Computed values

amorphous 67.5SiO2·18.5K2O·10.6B2O3·3.3Li2O by r2SCAN meta-GGA (remark: a learned potential made the glass) → static k value 5.55
amorphous Si29B26C21N24 (at.%, mass density 2.525 g cm⁻³) by r2SCAN+rVV10 (remark: a learned potential made the glass) → Young's modulus (Y) 228 GPa, avg. bond length 1.765 Å, energy of formation -0.321 eV atom⁻¹, pressure -5.6 GPa
amorphous As7Sb40Se22S31 by r2SCAN with HSE06's shift (remark: a learned potential made the glass) → optical constant n at 1550 nm 3.201
amorphous 39.1Al2O3·43.8SiO2·9.4P2O5·7.8B2O3 by r2SCAN with HSE06's shift (remark: a learned potential made the glass) → calculated Tauc gap 6.64 eV, optical constant n at 633 nm 1.528
amorphous 33.3Bi2O3·66.7PbO by r2SCAN+rVV10 (remark: a learned potential made the glass) → ρ 8.194 g/cm3, Young's modulus (Y) 29.0 GPa, average coordination number of the cations 4.31, avg. bond length 2.275 Å, energy of formation -1.22 eV atom⁻¹
amorphous 39.9Ga2O3·32.2GeO2·28WO3 by r2SCAN meta-GGA (remark: a learned potential made the glass) → static k value 10.7
amorphous W50B40Ti10 by r2SCAN meta-GGA (remark: a learned potential made the glass) → ρ 13.79 g/cm3, energy of formation -0.0709 eV atom⁻¹
amorphous Ge14Si20Se50S16 by r2SCAN with HSE06's shift (remark: a learned potential made the glass; this method failed a lab check: Tauc gap, between like materials) → calculated Tauc gap 2.07 eV
Fe70Ti8Cr6B16 glass by r2SCAN meta-GGA (remark: a learned potential made the glass) → ρ 7.038 g/cm3, CN_avg 12.2, avg. bond length 2.525 Å, energy of formation 0.0406 eV atom⁻¹
amorphous 29.7La2O3·42TiO2·15.2Ta2O5·13HfO2 by r2SCAN meta-GGA (remark: a learned potential made the glass) → static k value 23.2
amorphous Ge22Te28Se50 by r2SCAN with HSE06's shift (remark: a learned potential made the glass; this method failed a lab check: Tauc gap, between like materials) → calculated Tauc gap 1.29 eV
amorphous As5Te28Se67 by r2SCAN with HSE06's shift (remark: a learned potential made the glass) → optical constant n at 1550 nm 3.635
amorphous Ge10Te40S50 (at.%) by r2SCAN+rVV10 (remark: a learned potential made the glass) → ρ 4.086 g/cm3, Young's modulus (Y) 16.6 GPa, CN_avg 2.32, avg. bond length 2.434 Å, energy of formation 0.00768 eV atom⁻¹
amorphous As15Te61S24 by r2SCAN+rVV10 (remark: a learned potential made the glass) → ρ 4.921 g/cm3, Young's modulus (Y) 18.5 GPa, CN_avg 2.27, avg. bond length 2.607 Å, energy of formation 0.0705 eV atom⁻¹
amorphous Zn68Ge26In6 oxide by r2SCAN meta-GGA (remark: a learned potential made the glass) → static k value 11.6
amorphous Sb40Te5Se55 by r2SCAN with HSE06's shift (remark: a learned potential made the glass; this method failed a lab check: Tauc gap, between like materials) → calculated Tauc gap 1.29 eV
amorphous Ge16Te60Se24 by r2SCAN with HSE06's shift (remark: a learned potential made the glass; this method failed a lab check: Tauc gap, between like materials) → calculated Tauc gap 0.874 eV
amorphous Ag16Si26S58 by r2SCAN with HSE06's shift (remark: a learned potential made the glass) → optical constant n at 1550 nm 2.198
amorphous (SiO2)0.864(B2O3)0.136 by r2SCAN+rVV10 (remark: a learned potential made the glass) → ρ 2.165 g/cm3, Young's modulus (Y) 59.4 GPa, average coordination number of the cations 3.76, avg. bond length 1.573 Å, energy of formation -2.87 eV atom⁻¹
amorphous 67.5SiO2·27.8B2O3·4.6K2O by r2SCAN+rVV10 (remark: a learned potential made the glass) → ρ 2.144 g/cm3, Young's modulus (Y) 43.3 GPa, average coordination number of the cations 3.90, avg. bond length 1.715 Å, energy of formation -2.77 eV atom⁻¹
amorphous Sb28Te44Se28 by r2SCAN+rVV10 (remark: a learned potential made the glass) → ρ 5.571 g/cm3, Young's modulus (Y) 20.0 GPa, CN_avg 2.51, avg. bond length 2.766 Å, energy of formation -0.0428 eV atom⁻¹
amorphous As20Te39Se41 by r2SCAN+rVV10 (remark: a learned potential made the glass) → ρ 5.026 g/cm3, Young's modulus (Y) 17.2 GPa, CN_avg 2.31, avg. bond length 2.579 Å, energy of formation 0.0481 eV atom⁻¹
amorphous 76.5SiO2·17.9K2O·5.6B2O3 by r2SCAN meta-GGA (remark: a learned potential made the glass) → static k value 5.26
amorphous B0.5Si0.5O0.893N0.571 by r2SCAN+rVV10 (remark: a learned potential made the glass) → ρ 2.268 g/cm3, Young's modulus (Y) 89.5 GPa, average coordination number of the cations 3.47, avg. bond length 1.563 Å, energy of formation -1.98 eV atom⁻¹
amorphous SiO0.255N1.163 by r2SCAN with HSE06's shift (remark: a learned potential made the glass) → calculated Tauc gap 4.58 eV, optical constant n at 633 nm 1.963
amorphous Ge16Sb9Se45S30 by r2SCAN+rVV10 (remark: a learned potential made the glass) → ρ 3.778 g/cm3, Young's modulus (Y) 13.3 GPa, CN_avg 2.42, avg. bond length 2.360 Å, energy of formation -0.131 eV atom⁻¹
amorphous Hf54Al36Y10 oxide by r2SCAN with HSE06's shift (remark: a learned potential made the glass) → calculated Tauc gap 5.59 eV, optical constant n at 633 nm 1.963
amorphous 62.5PbO·17.5Bi2O3·7.5Nb2O5·12.5WO3 by r2SCAN+rVV10 (remark: a learned potential made the glass) → ρ 7.578 g/cm3, Young's modulus (Y) 31.5 GPa, average coordination number of the cations 4.78, avg. bond length 2.231 Å, energy of formation -1.71 eV atom⁻¹
amorphous Si95Mg5 oxide by a learned potential → ρ 2.209 g/cm3, number density 66.40 atoms/nm³, average coordination number of the cations 4.02
amorphous Ge13P10Te37S40 by r2SCAN with HSE06's shift (remark: a learned potential made the glass) → optical constant n at 1550 nm 3.023
amorphous Zn74W16Ge10 oxide by r2SCAN with HSE06's shift (remark: a learned potential made the glass) → optical constant n at 633 nm 2.007
amorphous Ge21.5As14S64.5 by HSE06 hybrid DFT (remark: a learned potential made the glass) → calculated E_g excluding tail states 3.00 eV